Computed values

hcp potassium; DFT (PBEsol) (remark: doubtful); total EPC strength λ: 0.126 [experimental value: K (Im-3m): electron–phonon coupling constant = 0.13 (empirical, from tunnelling, Tc and specific heat)]
rock salt zirconium nitride [#225], biaxial ε∥ = -2.25%, (001) plane; PET-OMat-S (machine-learned potential) (remark: without LO-TO splitting); highest optical phonon frequency at Γ: 519 cm^-1